r2SCAN+rVV10 gives GaBr$_{2}$ (gallium dibromide) (Pnna, #52) a calculated Kane energy at the minimum direct band gap of 0.00 eV.